{"compound": "magnesium chromate (MgCrO4)", "space_group": "Cmcm", "method": "r2SCAN", "net spin moment [Bohr magnetons per atom]": 0.00}